Computed values

[r2SCAN+rVV10] Si(100)-2×1 with the dangling bond of every dimer atom saturated by one H, etch step (*Si)2(*SiH)Si• + SF4(g) → (*Si)2(*SiH)SiF + SF3(g) (the dangling bond taking F from SF4), simulation box with 1.18 nm² in-plane area (remark: not checked against measurements; a structure isn't fully relaxed): ΣE(isolated products) − ΣE(isolated reactants) = -1.74 eV, energy required to desorb the volatile reaction product = 0.24 eV
[PBE0-D3(BJ) on r2SCAN+rVV10 geometries] Y2Si2O7 in non-crystalline form, reaction Si-O + NH3 → Si-NH2 + H-O of one molecule with one Si-O bond, for cleavage of one 1.65 Å bond chosen for its low final-state energy, with attack on Si bound to 4 O and the leaving O bridging 1 Si and 2 Y at 92° and 122° to the cleaved bond (remark: the same calculation in r2SCAN+rVV10 missed its lab check on reaction energies; a learned potential made the glass; other bonds change too; the search is unsure in glasses with a metal): ΔE_rxn (vs. free molecule + empty glass, negative = favourable) = -0.08 eV
[rev-vdW-DF2] the reaction Ni(dmap)* + H* → Ni* + Hdmap* on Al-terminated Ni2Al3(10-11), Hdmap: 1-dimethylamino-2-propanol, dmap: 1-dimethylamino-2-propoxide (remark: this method puts whole depositions too far uphill): reaction energy with each species adsorbed separately = 1.91 eV
[r2SCAN on r2SCAN+rVV10 geometries] amorphous HfSiO4, reaction Hf-O + HBr → Hf-Br + H-O of one molecule with one Hf-O bond, at one 2.17 Å bond picked as typical, with the attacked Hf bonded to 6 O, and the leaving O to 3 Hf at angles of 104° and 121° to the bond (remark: the same calculation in r2SCAN+rVV10 missed its lab check on reaction energies; a learned potential made the glass; other bonds change too; the search is unsure in glasses with a metal; the molecule falls apart with no barrier): ΔE_rxn (vs. free molecule + empty glass, negative = favourable) = 0.94 eV
[r2SCAN+rVV10//rev-vdW-DF2] the reaction Mo((CH3)3CN)2(NH3)* → Mo((CH3)3CN)2* + NH3* on Mo/N-terminated β-Mo2N(001) (remark: this method puts whole depositions too far uphill; the program warned about an electronic state): reaction energy with each species adsorbed separately = -0.81 eV
[HSE06-D3(BJ)//r2SCAN+rVV10] (100)-oriented Si0.5Ge0.5 with a 2×1 surface whose dimer atoms each carry one H, etch step (*Ge)2GeH2 → the surface without it + GeH2(g) (GeH2 leaving; once the site has reacted with 1 H2), simulation box with 1.22 nm² in-plane area (remark: r2SCAN+rVV10 missed its lab check on desorption; one random arrangement of the alloy): ΔE_r (final state: separated products) = 4.17 eV
[RPBE//rev-vdW-DF2] the reaction Pt(acac)* + O* → Pt* + CH3C(O)2CHC(CH3)O* on Pt(111), acac: acetylacetonate (remark: this method puts whole depositions too far uphill): reaction energy with each species adsorbed separately = 1.48 eV
[r2SCAN on r2SCAN+rVV10 geometries] hydrogenated amorphous silicon (a-Si:H) containing 10% hydrogen (H12Si108 supercell), reaction Si-H + NH3 → Si-NH2 + H2 of one molecule with one Si-H bond, single 1.5 Å Si–H bond, a low-TS choice, attacked Si with r(Si–H) = 1.50 Å and r(Si–Si) = 2.32, 2.36, 2.37 Å, leaving H linked to 1 Si (remark: the same calculation in r2SCAN+rVV10 missed its lab check on reaction energies; a learned potential made the glass; some cells of the glass have a lower form): overall reaction energy from the separated molecule and glass to the reacted glass and gaseous by-product (negative if exothermic) = -0.19 eV
[r2SCAN on r2SCAN+rVV10 geometries] amorphous Si40O70 cell representing SiOₓ at x = 1.75, reaction Si-Si + HCl → Si-Cl + H-Si of one molecule with one Si-Si bond, min. found across such bonds (remark: the same calculation in r2SCAN+rVV10 missed its lab check on reaction energies; the glass is a bond-switching model): ΔE_rxn (vs. free molecule + empty glass, negative = favourable) = -0.72 eV
[rev-vdW-DF2//r2SCAN+rVV10] bare anatase TiO2(001) surface, etch step *TiCl + HCl(g) → *TiCl-Cl + H (on 1 O) (HCl splitting its H-Cl bond; once the site has reacted with 1 HCl), periodic surface cell, 1.28 nm² in area (remark: not checked against measurements; other bonds change too; the product isn't quite the equation's; the surface is metastable, as it has a lower form): reaction energy from the separated reactants to the product = -0.56 eV
[rev-vdW-DF2//r2SCAN+rVV10] hydroxylated α-Al2O3(0001), with 15.3 bridging OH per nm², reaction O-H* + (O)2Si(OEt)2* → (O)3Si(OEt)* + EtOH (later ligand exchange; following O-H* + Si(OEt)4 → O-Si(OEt)3* + EtOH and then O-H* + O-Si(OEt)3* → (O)2Si(OEt)2* + EtOH; the grafted Si is bonded to two O of the surface), 1.37 nm² cell (remark: not checked against measurements): ΔE_rxn (to separated products) = 0.97 eV, ΔE_rxn,sep at the best site found = 0.90 eV, ΔE_rxn to the adsorbed products, prior to product desorption = 0.53 eV, energy change on desorption of the product molecule (adsorbed → gas) = 0.44 eV
[optB88-vdW//rev-vdW-DF2] the reaction Ru(CH3CH(CH2)CH3)Cl(CO)3* → Ru(CH3C(CH2)CH3)Cl(CO)3* + H* on Al/Ru-terminated RuAl(110) (remark: this method puts whole depositions too far uphill; a ligand is bound by another atom than usual): reaction energy with each species adsorbed separately = -0.49 eV